Computed values

Q: What does DFT-PBEsol give for CaPdBN (space group P4/nmm) (remark: without LO-TO splitting)?
A: The highest phonon wavenumber at q = 0 (without LO–TO splitting) is 1343 1/cm.

Q: What does DFT-PBEsol give for Na4Ba2SrCaBi4 (space group C2/m) (remark: without LO-TO splitting)?
A: The highest phonon wavenumber at q = 0 (without LO–TO splitting) is 214 1/cm.

Q: What does MACE-MPA-0 (machine-learned potential) give for MnFe5PtCo (space group Amm2) (remark: without LO-TO splitting)?
A: The highest phonon wavenumber at q = 0 (without LO–TO splitting) is 267 1/cm.

Q: What does optPBE-vdW give for C12H4I4O2S4 (space group P-1) (remark: without LO-TO splitting)?
A: The highest phonon wavenumber at q = 0 (without LO–TO splitting) is 3135 1/cm.

Task: estimate the PET-OMat-S (machine-learned potential) result for Ba4Sr3MgGe4 (space group Pm) (remark: without LO-TO splitting).
Answer: highest phonon wavenumber at q = 0 (without LO–TO splitting) 181 1/cm

Q: What does PET-OMat-S+D3(BJ) (machine-learned potential) give for C20H10N2 (space group P-1) (remark: without LO-TO splitting)?
A: The highest phonon wavenumber at q = 0 (without LO–TO splitting) is 3165 1/cm.

Task: estimate the DFT-PBEsol result for AgIn6Sb (space group P4/mmm) (remark: without LO-TO splitting).
Answer: highest phonon wavenumber at q = 0 (without LO–TO splitting) 117 1/cm

Task: estimate the PET-OMat-S (machine-learned potential) result for Zr2IrPt3Si4 (space group P-4m2) (remark: without LO-TO splitting).
Answer: highest phonon wavenumber at q = 0 (without LO–TO splitting) 474 1/cm